DFT results

monoclinic SnHgAg2Se2S2 (space group Pc, #7) (carriers: holes) was studied in hybrid DFT (HSE06), where its hole mass in HSE06, in the lightest direction equals 0.88 mₑ, its hole mass in HSE06, in the heaviest direction equals 1.30 mₑ, its assured density-of-states mass of the holes in HSE06 equals 0.97 mₑ, its complexity factor of the holes in HSE06 equals 0.9, its assured complexity factor of the holes in HSE06 equals 0.9 and its least vertical distance from the holes' band to the next, near its edge, in HSE06 equals 0.04 eV.
Cs2ZrGe3O9 (space group P63/m) was studied in DD-r²SCANH with spin-orbit coupling, where its calculated band gap equals 7.44 eV.
The (001) face of tetragonal Zn4KAs2P (space group P4/mmm, #123) was studied in band alignment in G0W0 (on r²SCAN's bands), where its ionisation energy by G0W0 at the most stable face equals 2.62 eV and its electron affinity by G0W0 at the most stable face equals 1.81 eV.
rhombohedral Ni2LaSi (space group R-3m, #166) was studied in DFT (r2SCAN), where its spin polarisation of the current, negative for the minority spin equals 0.00 %, its lowest plasma frequency of any direction equals 3.19 eV, its highest plasma frequency of any direction equals 5.61 eV, its resistivity times mean free path equals 11.9 10⁻¹⁶ Ω m², its resistivity times mean free path, along the best axis equals 9.4 10⁻¹⁶ Ω m² and its resistivity times mean free path, along the worst axis equals 25.9 10⁻¹⁶ Ω m².
rhombohedral SnInPd3Se2 (space group R-3m, #166) was studied in r²SCAN+rVV10, where its bulk modulus equals 82 GPa.
Within r²SCAN+rVV10, monoclinic GaCsS3 (space group P21/c, #14) is found to have an elongation of the equilibrium shape of 2.89, a flatness of the equilibrium shape of 1.06, a share of the equilibrium shape on its main form of face of 49 %, a mean surface energy of the equilibrium shape of 0.27 J/m², a formation energy of a 5 nm particle of -0.944 eV per atom and a sphericity of the equilibrium shape of 0.81.
orthorhombic Sn2Te3 (space group Pnma, #62) was studied in DFT (r2SCAN), where its density equals 6.02 g/cm³, its energy above competing phases equals 36 meV/atom, its cohesive energy equals 2.83 eV/atom and its states at Fermi level equals 0.10 per eV per atom.
Within G₀W₀@r²SCAN (with r²SCAN's spin-orbit coupling added), monoclinic LaAsS4 (space group P21/m, #11) is found to have a calculated least direct gap by G0W0 with spin-orbit coupling of 2.81 eV and a calculated excess of the least direct gap over the band gap by G0W0 with spin-orbit coupling of 0.03 eV.
Within hybrid DFT (HSE06), monoclinic In2Ca3Cl8 (space group C2/m, #12) is found to have a calculated least direct gap of 4.75 eV.
The (110) surface of CuAl2S4 (space group Fd-3m) was studied in DFT (r2SCAN), where its surface energy equals 0.53 J/m2.
Within DFT (r2SCAN), the (10-2) face of monoclinic ordered Ge2.75Si0.25N4 (space group Pm, #6) (remark: may be polar) is found to have a surface energy of 1.72 J/m2.
The (100) face of monoclinic Ir2Mg4B3 (space group C2/m, #12) was studied in DFT (r2SCAN), where its work function equals 3.21 eV.
Experimentally, ZrSnTe (P4/nmm) has a density of 7.826 g/cm³ (tetragonal, calculated from X-ray cell). ZrSnTe (space group P4/nmm) was studied in DFT (r2SCAN), where its density equals 7.61 g/cm³, its energy above competing phases equals -31 meV/atom, its cohesive energy equals 4.52 eV/atom and its states at Fermi level equals 0.22 per eV per atom.
Within DFT (r2SCAN), monoclinic AlGa2Te3 (space group C2/m, #12) is found to have an electronic permittivity by r2SCAN of 7.28.
Ni2BeSi (space group Fm-3m) was studied in DFT (r2SCAN), where its shear modulus equals 81 GPa and its Young's modulus equals 217 GPa.
The (20-21) face of hexagonal Ni6NdGe4 (space group P-6m2, #187) (treated as non-magnetic) was studied in DFT (LDA), where its surface energy equals 1.61 J/m2.
LiPN2 (space group I-42d) was studied in hybrid DFT (HSE06), where its bulk modulus in HSE06 equals 148 GPa, its shear modulus in HSE06 equals 109 GPa and its Young's modulus in HSE06 equals 262 GPa.
Within a fit to the RPA's screening (on r²SCAN's bands), orthorhombic SnTiO4 (space group Cmmm, #65) is found to have an inverse range of the screening of 1.43 Å⁻¹.
Within r²SCAN+U, Ca3CuFe12Ti16O48 (space group P1) is found to have a density of 4.75 g/cm³ and an energy above competing phases of 55 meV/atom.
The (11-1) face of monoclinic InRh2La2 (space group C2/c, #15) was studied in DFT (r2SCAN), where its work function equals 3.14 eV.
Within DFT (r2SCAN), the (112) face of tetragonal ordered Ta0.4Nb0.6 (space group I4/mmm, #139) is found to have a work function of 4.10 eV.
The (111) face of orthorhombic TiCs2S3 (space group Cmcm, #63) was studied in r²SCAN+rVV10, where its surface energy equals 0.30 J/m2.
Within DFT (r2SCAN), orthorhombic Pd2Co (space group Immm, #71) is found to have a volume of 13.9 Å³/atom.
Within DFT (r2SCAN), cubic ordered Hf0.25Zr0.75N (space group Pm-3m, #221) is found to have a formation energy of -1.92 eV/atom.
Within r²SCAN+U, rhombohedral CrCuF6 (space group R-3, #148) is found to have a density of 4.31 g/cm³ and an energy above competing phases of -18 meV/atom.
tetragonal ordered Sn0.25Ge0.25Si0.5 (space group I-42d, #122) was studied in DFT (r2SCAN), where its density equals 4.26 g/cm³, its energy above competing phases equals 99 meV/atom and its cohesive energy equals 4.02 eV/atom.
Sr3PrMg8(PO4)8 (space group P1) was studied in DFT-PBEsol (remark: 4f moments left out; the magnetic order is undecided), where its net magnetic moment equals 0.02 μB/atom.
tetragonal GaMgAgTe3 (space group I-42d, #122) was studied in DFT (r2SCAN), where its formation energy equals -0.56 eV/atom.
The (102) face of tetragonal InAg2BS4 (space group I-4, #82) was studied in DFT (r2SCAN), where its surface energy equals 0.41 J/m2.
Within r²SCAN+U, trigonal NiBaTeO6 (space group P312, #149) is found to have a volume of 14.3 Å³/atom.
Within DFT (r2SCAN), monoclinic ZnMg2S3 (space group Cc, #9) is found to have a calculated least direct gap of 3.60 eV.
trigonal AlSiTe3 (space group P-31m, #162) was studied in r²SCAN+rVV10, where its barrier to sliding equals 1.58 meV/Å² and its barrier to sliding, at the harder gap if there are two equals 1.58 meV/Å².